1. Sn3Ge5S8 (space group Cm): PBEsol average nearest-neighbor distance at the 6-coordinate S site 2.758 Å
2. MgSn5S6 (space group C2/m): HSE06 average nearest-neighbor distance at the 6-coordinate S site 2.886 Å
3. Pb<sub>2</sub>SrCaS<sub>4</sub> (space group P2/m): HSE06 average nearest-neighbor distance at the 6-coordinate S site 2.968 Å
4. LiNaBi2S4 (space group P2/m): PBEsol average nearest-neighbor distance at the 6-coordinate S site 2.811 Å